DFT results

- SrMgIn6 in P4/mmm: r2SCAN meta-GGA N(E_F) 0.34 per eV per atom
- CuS2Cl in P2_1/c, #14: r2SCAN+rVV10 absolute value of the nuclear quadrupole coupling constant of chlorine 16.4 MHz, highest zero-field quadrupole resonance frequency of the Cl nuclei 8.96 MHz